DFT results

SnGe2SiO8 [No. 65]
functional: mBJ
hole mass (harmonic mean over directions): 1.764 m_e

CaTiF6 [No. 225], -1% biaxial strain parallel to (001)
functional: DFT-HSE06
remark: doubtful
hole mass (harmonic mean over directions): 4.566 m_e

LaVS4 [No. 88]
functional: optPBE-vdW
hole mass (harmonic mean over directions): 1.542 m_e
shear modulus (Hill average): 16.34 GPa
Young's modulus (Hill average): 44.98 GPa
elastic constant C11: 86.37 GPa
elastic constant C12: 49.53 GPa

Cd3STe2 [No. 44]
functional: DFT (LDA)
hole mass (harmonic mean over directions): 0.135 m_e

ZnSiO3 ilmenite, uniaxial [0001] strain of +1.2%
functional: DFT-r2SCAN
remark: doubtful
hole mass (harmonic mean over directions): 2.257 m_e

BaSr2Mg3O6 [No. 5], sheared by +4.5% between the [100] and [010] axes
functional: r2SCAN+D3(BJ)-ATM+SOC
hole mass (harmonic mean over directions): 2.930 m_e

W2Mo2SSe7 [No. 156], +1% biaxial strain parallel to (0001)
functional: GFN1-xTB (tight binding)
remark: doubtful: it relaxed to a cell whose proportions differ from the given one's by over 8%
hole mass (harmonic mean over directions): 0.834 m_e
energy relative to the unstrained cell: 2.096 meV/atom
mean in-plane stress, positive in tension: 1.733 GPa

RbO4Cl [No. 137]
functional: DFT-PBEsol
remark: doubtful
hole mass (harmonic mean over directions): 3.034 m_e

C6H8O4 [No. 1], at p = 4 GPa
functional: rVV10
remark: doubtful
hole mass (harmonic mean over directions): 4.174 m_e

In7GaSe5S3 [No. 156]
functional: r2SCAN+D3(BJ)
hole mass (harmonic mean over directions): 0.297 m_e

Cu3TaS3Te [No. 160], uniaxial [1-100] strain of +2%
functional: DFT-PBEsol
hole mass (harmonic mean over directions): 0.589 m_e
energy relative to the unstrained cell: 1.498 meV/atom
uniaxial stress, positive in tension: 1.187 GPa

BaAg2SiO3Se [No. 35], -1% biaxial strain parallel to (100)
functional: DFT-r2SCAN
remark: doubtful
hole mass (harmonic mean over directions): 1.402 m_e

RbLiMoO4 [No. 159], +1% biaxial strain parallel to (0001)
functional: DFT-PBEsol
remark: doubtful
hole mass (harmonic mean over directions): 3.723 m_e

WMo3Se8 [No. 187], -2% biaxial strain parallel to (0001)
functional: r2SCAN+D3(BJ)
hole mass (harmonic mean over directions): 1.100 m_e

MgCdS2 [P3m1], on the lattice of MgZnS2
functional: DFT-PBEsol
hole mass (harmonic mean over directions): 0.526 m_e

As2O3 [No. 160], uniaxial [1-100] strain of -3%
functional: r2SCAN+D3(BJ)
hole mass (harmonic mean over directions): 1.131 m_e
energy relative to the unstrained cell: 6.725 meV/atom
uniaxial stress, positive in tension: -3.923 GPa